At the r2SCAN level, U9N8 (uranium nitride) (C2/m) (remark: the magnetic order is undecided) shows a total magnetic moment per atom of 0.00 μ_B/atom. According to r²SCAN+U, Li2NiTcO4 (lithium nickel technetium oxide) (P2/c) has a total magnetic moment per atom of 0.00 μ_B/atom. At the r2SCAN level, intermetallic LuThIr (Pnma) shows a total magnetic moment per atom of 0.00 μ_B/atom. According to r²SCAN+D4, C6HO6N3Br2 (C2) has a total magnetic moment per atom of 0.00 μ_B/atom. According to r²SCAN+rVV10, Cu2CrSe4 (copper chromium selenide) (P-42m) has a total magnetic moment per atom of 0.00 μ_B/atom. At the r2SCAN level, YFe2H3 (yttrium iron hydride) (R-3m) shows a total magnetic moment per atom of 0.84 μ_B/atom. According to r2SCAN, Sr2CoMnO5 (strontium cobalt manganese oxide) (P4/mmm) (remark: the magnetic order is undecided) has a total magnetic moment per atom of 0.11 μ_B/atom. According to r2SCAN, Y2Cu9Al8 (R-3m) has a total magnetic moment per atom of 0.00 μ_B/atom. According to PBE, Zr2Au (I4/mmm) has a total magnetic moment per atom of 0.00 μ_B/atom. At the r²SCAN+rVV10 level, Tl2HgTe2 (thallium mercury telluride) (I-42d) shows a total magnetic moment per atom of 0.00 μ_B/atom. According to r2SCAN, zinc blende SrO has a total magnetic moment per atom of 0.00 μ_B/atom. According to r2SCAN, LuSeCl (Pmmn) has a total magnetic moment per atom of 0.00 μ_B/atom. According to r²SCAN+rVV10, Ni2PdBr6 (nickel palladium bromide) (P-31m) has a total magnetic moment per atom of 0.00 μ_B/atom. According to PBEsol, NaBa2RhO6 (sodium barium rhodium oxide) (Fm-3m) has a total magnetic moment per atom of 0.00 μ_B/atom. At the PBE level, Li2CuO5 (lithium copper oxide) (Amm2) shows a total magnetic moment per atom of 0.00 μ_B/atom. At the PBE level, Sr3BO3P (P63/mmc) shows a total magnetic moment per atom of 0.00 μ_B/atom.